First-principles data

formula; space group; case; method; net atomic charge of Br from Bader analysis, defect charge state +1 [e]
cubic lanthanum sesquioxide; Ia3̄, #206; Br-on-O substitution (Br(O)); DFT (r2SCAN); -0.70